Calculated properties

1. Ba$_{2}$CuP$_{2}$O$_{8}$ (C2/m), (001) surface plane, top layer O, then O and Ba: DFT-r2SCAN mean in-plane tensile surface stress 0.9 N/m
2. Ta$_{2}$Ti$_{2}$C$_{3}$ (C2/m), (100) surface plane, top layer half a plane of C, then Ta: DFT-r2SCAN mean in-plane tensile surface stress 1.8 N/m
3. AgMgInSe3 (Cm), (010) surface, ending in AgMgInSe3 over AgMgInSe3: r2SCAN+rVV10 mean in-plane tensile surface stress 0.5 N/m
4. Au$_{2}$BaGeS$_{4}$ (C222$_{1}$), (010) surface plane, top layer Ba, then 2 S: DFT-r2SCAN mean in-plane tensile surface stress 0.2 N/m
5. URuSb2 (P4/nmm), (100) surface, ending in URuSb2 over URuSb2: DFT-r2SCAN mean in-plane tensile surface stress 1.1 N/m
6. Hf$_{8}$C$_{4}$N (R$\bar{3}$m), (10$\bar{1}$1) surface plane, top layer half a plane of C, then 4 Hf: DFT-r2SCAN mean in-plane tensile surface stress 1.2 N/m
7. BaAl2Ge2 (Pnma), (001) surface, ending in Ba over Ge: DFT-r2SCAN mean in-plane tensile surface stress 0.1 N/m
8. MgYb$_{2}$Si$_{2}$ (P4/mbm), (100) surface plane, top layer half a plane of Mg, then Si: DFT-r2SCAN mean in-plane tensile surface stress 0.5 N/m
9. CeZnTl (P63/mmc), (10-10) surface, ending in ZnTl over 2 Ce: DFT-r2SCAN mean in-plane tensile surface stress 1.7 N/m
10. Al$_{9}$Co$_{2}$Eu (P6/mmm), (11$\bar{2}$0) surface plane, top layer half a plane of Al, then 2 Al and EuCo$_{2}$Al$_{3}$: DFT-r2SCAN mean in-plane tensile surface stress 0.7 N/m
11. brannerite-type V$_{2}$ZnO$_{6}$, (20$\bar{1}$) surface plane, top layer O, then V: DFT-r2SCAN mean in-plane tensile surface stress -0.1 N/m
12. MoNaRb$_{2}$F$_{6}$ (Fm$\bar{3}$m), (100) surface plane, top layer half a plane of Rb, then F: r2SCAN+U mean in-plane tensile surface stress 0.5 N/m